{"compound": "La2NbAg", "space_group": "P4/nmm", "method": "r2SCAN", "remark": "the magnetic order is undecided", "net spin moment [Bohr magnetons per atom]": 0.15}
{"compound": "Gd2Zn2O5", "space_group": "R-3m", "method": "r2SCAN", "V/N [Å^3/atom]": 16.2}